First-principles data

When a surface O atom (bonded to H and Si; accepting an H bond from O, donating an H bond to O; 3.8 Å below the surface's top heavy atom) of amorphous SiO2 with 2.1 OSiMe3 and 2.1 OH per nm² is calculated with r²SCAN on r²SCAN+rVV10 geometries (remark: one small patch, and a learned potential made the glass; the surface is metastable, as it has a lower form), the ground-state Bader charge of O is -1.45 e and the final-state Bader charge of O, including the core-hole charge is -0.86 e.
When a surface O atom (bonded to Ga and Zn; accepting an H bond from N; 0.2 Å below the adsorbate-free surface's top heavy atom) beside intact adsorbed SiMe3(NHSiMe3) on bare amorphous InGaZnO4 (coverage 0.86 per nm²) is calculated with r²SCAN on r²SCAN+rVV10 geometries (remark: one small patch, and a learned potential made the glass; a bond of the surface opens), the ground-state Bader charge of O is -1.25 e and the final-state Bader charge of O, including the core-hole charge is -0.75 e.